Calculated properties

amorphous SiO2 with 4.1 F per nm², etch step (*O)2SiF2 + H2O(g) → (*O)SiF2(OH) + *OH (H2O breaking the Si-O back bond; once the site has reacted with 1 HF), at the Si that starts bonded to F at 1.56, F at 1.57, O at 1.60 and O at 1.60 Å, whose 1.60 Å bond breaks, 1.45 nm² cell by transition-state theory on HSE06-D3(BJ)//r2SCAN+rVV10 with a CCSD(T) cluster correction (remark: r2SCAN+rVV10 missed its lab check on barriers; one patch of a glass that a learned potential made; one site of one small amorphous model; the surface is metastable, as it has a lower form) -> log₁₀ of the barrier-crossing rate (s⁻¹ per free site) from the gas phase at 25 °C and 1 Torr -13.5, log₁₀ of the barrier-crossing rate (s⁻¹ per free site) from the gas phase at 250 °C and 1 Torr -6.9, log₁₀ of the barrier-crossing rate (s⁻¹ per free site) from the gas phase at 600 °C and 1 Torr -3.2, base-10 logarithm of the first-order rate constant in s⁻¹ for reaction of the adsorbed reactant at 25 °C -8.7, base-10 logarithm of the first-order rate constant in s⁻¹ for reaction of the adsorbed reactant at 250 °C 0.2, base-10 logarithm of the first-order rate constant in s⁻¹ for reaction of the adsorbed reactant at 600 °C 4.9
clean (111) surface of rhodium, band of the Rh-O stretch of O bonded to Mo and Rh (2 modes per cell) at the reacting site before the step MoO2Cl* → MoO2* + Cl* (earlier: MoO2Cl2 dissociates at its bond to Cl), 1.0 nm² supercell by rev-vdW-DF2 (remark: not checked against measurements) -> IR band intensity per simulation cell (electric field along the surface normal) 3.5 km/mol
aqueous-phase OH⁻ attack cleaving the Hf–N linkage of the HfF3-NH2 cluster representing an oxidized hafnium nitride surface, hydrolysis in 1 M etchant with 3 extra explicit solvent waters by PBE0-D3(BJ)/SMD//B3LYP-D4 (remark: this method missed its lab check; the metal has fewer neighbors than in many solids, so may react far more easily than its film; the metal may hold too few waters; ωB97M-V's barriers on metals are below measured ones) -> ΔG‡ at 25 °C (maximum rise in G from the reactants or any prior minimum) 54.9 kJ/mol, per-bond log10 TST rate (rate in s⁻¹) for 1 M etchant at T = 25 °C 3.2
iridium monosilicide (IrSi) [Pnma], rhodium diffusing by the vacancy mechanism, Ir sublattice, paired with V_Ir, lattice parameters b < a < c by r²SCAN -> q_Bader(Rh) at the transition state -0.82 e, Rh magnetic moment at the saddle point 0 μ_B, saddle-point relaxation volume -2.3 Å^3, shortest Rh-Si interatomic distance at the saddle point 2.39 Å, shortest Rh-Ir interatomic distance at the saddle point 2.82 Å
a-InZnO (In:Zn = 2:1), H atom (neighbours In at 1.81 Å (which has 5 O), In at 1.82 Å (5 O); nearest O at 2.50 and 2.59 Å) at interstitial H (charge -1; as H on metal; nearest metals In at 1.8 Å, In at 1.8 Å, In at 3.2 Å, In at 3.5 Å and In at 3.6 Å) by r²SCAN (remark: such values missed their lab check, which had only other elements; a learned potential made the glass; usually not the lowest form at this charge; includes a lasting rearrangement of the glass) -> C_Q(²H) 0.080 MHz, EFG tensor asymmetry 0.18
uncoated AlN(10-10) substrate, ordered monolayer of the carboxylic acid C12H22O2 (R-COOH → RCOO* + H*, R = undec-10-enyl, H* on a surface anion) by rev-vdW-DF2 (remark: this kind of calculation missed its lab check) -> optimal packing density among 2.59, 3.24 and 4.32 (lowest energy per molecule) 3.24 molecules/nm²
polar orthorhombic Hf0.5Zr0.5O2 (space group 29) with cation-site Sr at 3.12% and compensating O vacancies on 1.56% of the O sublattice, (001) film, in-plane biaxial strain -1%, a single quasi-random Zr16Hf15SrO63 configuration, best (lowest) unconstrained path found for reversing P in 32 f.u. by HSE06 on r2SCAN+rVV10 geometries -> calculated E_gap (at the transition state) 5.31 eV
the reaction Ru(cyclo[C(CH(CH3)2)CHCHC(CH2)CHCH])(tmm)* → Ru(tmm)* + cyclo[C(CH(CH3)2)CHCHC(CH2)CHCH]* on Ru(0001), tmm: trimethylenemethane by harmonic transition-state theory on RPBE//rev-vdW-DF2 (remark: an adsorbate's ring lies on the surface, and has nearly left its metal; close to its periodic image, so may depend on the cell's size; the barrier may be too low, as DFT didn't follow the whole path) -> log₁₀ of the forward rate constant kf (s⁻¹) at 200 °C 4.0, log₁₀ of the forward rate constant kf (s⁻¹) at 300 °C 5.4, log₁₀ of the forward rate constant kf (s⁻¹) at 400 °C 6.4
2H-molybdenum disulphide, nearest-neighbor N_S–Cl_S pair, 2H polytype, at the measured lattice, charge 0, C3v symmetry, local vibrational mode: the 2nd highest of 3 by r²SCAN -> change in harmonic vibrational frequency on ¹⁵N labelling of the ¹⁴N atom of the defect -16.4 1/cm
4H-silicon carbide, nearest-neighbor Vac_C–O_C pair, first defect on the hexagonal (h) and second on the cubic (k) C site, net magnetic moment 0 μB when the charge is +2 and 1 μB when it is +1 by r²SCAN (remark: such values missed their lab check) -> luminescence band width at 0 K for capture of an electron by the defect with charge +2 0.40 eV
Ge diffusion in bulk Cu by r²SCAN (remark: this method missed its lab check) -> activation energy for diffusion (including any defect formation energy) 1.75 eV
pristine rutile TiO2(110), N atom (in C2H6N; bonded to 2 C, and to Ti of the surface) of reacted Hf(NMe2)4 (split into C6H18HfN3 (on O and Ti) and C2H6N (on Ti)), adsorption density 0.87 nm⁻² by PBEsol ΔSCF on r2SCAN+rVV10 geometries (remark: not checked against measurements; other products may be lower) -> N 1s binding energy shift relative to N bonded to 2 C and one Hf in gas-phase TDMAH 0.68 eV
wurtzite beryllium oxide [P63mc], point defect B_Be, total spin moment of 1 μB in the -2 charge state and 0 μB in the -3 charge state, with a metastable structure in the -3 charge state by HSE (remark: it has rearranged away from the named sites; one charge is never the lowest (negative U); such barriers missed their lab check, and real ones can be far lower) -> classical electron-capture energy barrier from the crossing of the configuration-coordinate curves, initial charge -2 0.06 eV, activation barrier for capture of an electron at charge -2, Marcus model 0.06 eV
intermediate in the aqueous cleavage of the Si-O bond of Si(CH3)2-O in the ring Si(CH3)2O(SiH2O) (a cluster model of a low-k organosilicate) by water (helped by H3PO4), 3 further explicit waters, etchant at 1 mol/L, associative path; at this point: adduct by B3LYP-D4/C-PCM -> Si–O distance to the leaving group 1.756 Å
transition state in the aqueous cleavage of the Hf-O bond of Hf(OSiH3)2(OH)-OSiH3 (a cluster model of a silicate of Hf) by OH⁻, 3 further explicit waters, etchant at 1 mol/L, hydrolysis; at this point: Hf-O breaks by ωB97M-V/SMD//B3LYP-D4 -> Hf–O(leaving group) Wiberg bond index 0.04, intrinsic atomic orbital partial charge on the central hafnium atom 1.73 e, q_IAO(leaving O) -0.89 e
monoclinic zirconium dioxide [P21/c], nearest-neighbor H_i–Ta_Zr pair, charge 0, atom: O with 1 Ta at 1.96 Å and 2 Zr at 2.11 to 2.22 Å, 2.0 Å from the defect by HSE06 ΔSCF on r2SCAN geometries (remark: such values missed their lab check) -> O 1s BE shift referenced to the same crystallographic site in the pristine host 0.34 eV, O 1s core-level shift with respect to the site-averaged pristine bulk value 0.09 eV
aqueous cleavage of the Si-O bond of Si-OH at a corner of the cube Si8O12, whose other corners bear H (a cluster model of SiO2) by F⁻, associative attack at 1 molar etchant, with 3 more water molecules included explicitly by ωB97M-V/SMD//B3LYP-D4 (remark: this method missed its lab check) -> E_elec(RC) rel. to isolated reactants -56.0 kJ/mol, electronic energy ΔE of the first TS (formation of the silicon-fluorine bond) with the isolated reactants as zero -32.8 kJ/mol, electronic energy of the intermediate adduct with respect to the isolated reactants -57.5 kJ/mol, electronic energy ΔE of the second TS (rupture of the Si–O bond) measured from the separated reactants 45.7 kJ/mol, electronic energy of the product complex relative to the isolated reactants 34.2 kJ/mol
V_O with 2 added H near the a-Al2O3/a-SiO2 interface, 0.5 angstroms inside the SiO2 (amorphous) from interface 1 by HISS (remark: one site in one model; the passivant doesn't stay bonded at the defect; a nearby site is lower; a lower state of another sort isn't counted; not checked against measurements) -> Eb relative to 2 free H atoms (positive if bound), at fixed charge q = +1 4.44 eV
near-interface N vacancy in Al2O3/Al0.25Ga0.75N(0001), Al0.25Ga0.75N side of interface 2, the N-face (000-1) of Al0.25Ga0.75N facing Al2O3, 6.1 Å in, 4 Ga neighbours by HSE (remark: one site in one model; this method missed its lab check) -> spacing of the (q/q−1) and (q+1/q) charge transition levels, U_eff = ε(q/q−1) − ε(q+1/q), at q = +1 2.43 eV, spacing of the (q/q−1) and (q+1/q) charge transition levels, U_eff = ε(q/q−1) − ε(q+1/q), at q = 0 -0.06 eV
the gas-phase ion-pair formation e⁻ + As(NHMe)3 → As(NHMe)2⁻ + NHMe⁺ (rearranged) + e⁻ by B2GP-PLYP-D3(BJ)//ωB97X-D3(BJ) (remark: not checked against measurements) -> thermochemical onset at 0 K 7.95 eV
a-InZnO (In:Zn = 1:2), O atom (bonded to 1 In and 2 Zn; 3.03 Å from the defect) at interstitial H (charge -1; as a hydroxyl; nearest metals Zn at 2.5 Å, Zn at 2.6 Å, Zn at 2.6 Å, In at 2.7 Å and In at 2.7 Å) by r²SCAN (remark: such values missed their lab check; a learned potential made the glass; it may ionize in a larger cell; metals trap two of the electrons, and in HSE06 such forms are almost never as stable as charge +1; includes a lasting rearrangement of the glass) -> oxygen-17 quadrupolar coupling C_Q 3.52 MHz, EFG tensor asymmetry 0.82
atomic H adsorbed on Al/Rh-terminated RhAl(110) precovered with 8.9 CH3 per nm², 1.01 nm² cell by optB88-vdW//rev-vdW-DF2 (remark: the same calculation in rev-vdW-DF2 missed its lab check on clean surfaces) -> reaction energy of formation from gaseous H2 -0.05 eV, change in E_ads with respect to the pristine surface (positive = less strongly bound) 0.38 eV
fluorinated (-111) facet of m-HfO2 carrying 18.3 F per square nanometre, ligand transfer F* + SiBr4 → Br* + SiFBr3, which hands Br to a top Hf atom (originally bonded to 5 F and 3 O), surface unit cell of 1.31 nm² by rev-vdW-DF2//r2SCAN+rVV10 (remark: r2SCAN+rVV10 missed its lab check on barriers; a higher saddle may lie on the way; a lower path may exist; the starting site has a lower form; the surface is metastable, as it has a lower form) -> intrinsic barrier from the adsorbed state 1.25 eV, ΔETS (relative to the separated reactants) 0.87 eV, reverse reaction barrier with the products still adsorbed 0.43 eV
HCl-covered hexagonal La2O3(0001) (11.6 HCl per nm², starting from the bare surface), surface unit cell of 1.20 nm² by r2SCAN+rVV10 (remark: a rebuilt layer, which a real surface needn't reach) -> mean QTAIM (Bader) atomic charge in the starting surface, surface O subsequently bonded to 1 added H -1.40 e, average Bader charge on surface O atoms with 1 added H, after surface modification -1.33 e, initial mean bond distance to back-bonded La neighbours, intact bonds, for surface O that takes up 1 added H 2.538 Å, mean d(O–La) of intact back bonds, post-modification, surface O with 1 added H 2.575 Å
AlGaTe3 monolayer, α-In2Se3 structure, tellurium-aluminum-tellurium-gallium-tellurium from the bottom, relaxed from polar initial positions, fourfold metal on the lower side, sixfold on the upper by r2SCAN+rVV10 (remark: not checked against measurements; the polar form is unstable; another form is lower than the polar one) -> distance between the top and bottom atomic planes 6.90 Å, vertical position of the middle anion relative to the mean of the two metal heights (positive up) 0.396 Å, out-of-plane polarization P_2D (positive upward) -8.69 pC/m, ΔV (vacuum above minus vacuum below) -0.981 V
Ca/W co-substituted Pca2₁ HfO2 (Ca on 6.25% of cation sites, W on 6.25% of cation sites), 0 GPa, one Hf28Ca2W2O64 quasirandom supercell, spatially uniform +P to −P switching, tetragonal pathway by r2SCAN+rVV10 -> V/N_cation at the transition state 33.49 Å^3, calculated E_gap (at the transition state) 3.09 eV
h-BN [P63/mmc], C on N's site next to C on N's site, at the measured lattice, charge +1, spin 1/2, about C2v symmetry, nucleus: B with 3 N at 1.43 to 1.46 Å, 2.92 Å from the atom with the most spin, mean of 2 alike by HSE (remark: in a test radical the isotropic part was over 25% off the all-electron value) -> principal ¹¹B hyperfine coupling constant of smallest magnitude -2.44 MHz, principal ¹¹B hyperfine coupling constant with the second-largest absolute value -2.81 MHz, boron-11 HFC principal value (largest in magnitude) -4.57 MHz, core contribution to A_iso(¹¹B) -0.63 MHz
tantalum (Ta) [P42/mnm], point defect Ag_Ta, most favorable crystallographically distinct site by optB86b-vdW on r2SCAN geometries (remark: not checked against measurements) -> heat of solution of Ag from bulk silver 0.63 eV
hafnon (hafnium silicate), point defect N_O, total spin moment of 0 μB in the +5 charge state and 1 μB in the +4 charge state, with a metastable structure in the +4 charge state by HISS (remark: it has rearranged away from the named sites; the same atoms are lower as another defect; an unsure charge correction; such values missed their lab check) -> E(q = +5, Req of q = +4) − E(q = +5, Req of q = +5) 3.90 eV, E(q = +4, Req of q = +5) − E(q = +4, Req of q = +4) 0.64 eV
bare tetragonal SrTiO3(001), TiO2-ended, ordered monolayer of the alcohol C12H26O (R-OH → RO* + H*, R = dodecyl, H* on a surface anion), grafting density 3.3 molecules/nm², 1 per simulation cell by BEEF-vdW on rev-vdW-DF2 geometries (remark: this kind of calculation missed its lab check; such changes were mostly too negative) -> surface-dipole contribution to the work function change on coating (vacuum-level step, no band bending) -0.59 eV
amorphous oxide with a metal composition of In:Ga:Zn = 5:1:6, O atom (of a hydroxyl; neighbours Zn at 2.01 Å (which has 4 O), In at 2.21 Å (6 O), In at 2.22 Å (6 O); H at 0.984 Å; 0.98 Å from the defect) at interstitial H (charge +1; as a hydroxyl; nearest metals Zn at 2.4 Å, Ga at 2.5 Å, In at 2.7 Å, In at 2.7 Å and In at 3.0 Å), broadened by 1 eV, energy scale aligned to the experimental peak of ZnO by r2SCAN with a full core hole (remark: such values missed their lab check; a learned potential made the glass; includes a lasting rearrangement of the glass) -> onset energy of the oxygen K-edge NEXAFS spectrum at the 0.25 Mb level 533.91 eV, spectral centroid Ec of the oxygen K-edge absorption in the range 528 to 548 eV 539.37 eV, O K-edge XAS peak position (only peak) 539.0 eV
chlorinated α-Al2O3(0001) (5.1 nm⁻² terminal Cl, 5.1 nm⁻² μ-OH), reaction O-H* + SiH3(NiPr2) → O-SiH3* + HNiPr2 (first ligand exchange), surface cell area 1.37 nm² by rev-vdW-DF2//r2SCAN+rVV10 (remark: not checked against measurements) -> adsorption energy of the reactant before it reacts (negative values mean binding) -0.29 eV, net reaction energy including product desorption, from separated reactants to separated products 0.42 eV, energy change from the separated reactants to the separated products, at the energetically preferred site found 0.25 eV